Computed values

[PET-OMat-S (machine-learned potential)] Ni2AgSn4 [R-3m]: ΔE_f = -0.2 eV/atom
[HSE] La3Ni2S6 [I4/mmm]: average DOS within approximately ±0.4 eV of the Fermi level = 0.167 states/eV per atom